rev-vdW-DF2 predicts that the band of the C-C stretch of CH3 bonded to C (mixed with the C-C stretch of CH2 bonded to C and Si; one mode per cell) at the reacting site after the step O-H* + Si(nPr)Cl3 → O-Si(nPr)Cl2* + HCl on α-cristobalite SiO2(101) with a single-silanol density of 4.9 nm⁻² (1.6 nm² per periodic cell) (remark: the product may have lower forms) has an average length of the stretching bonds of 1.528 angstrom.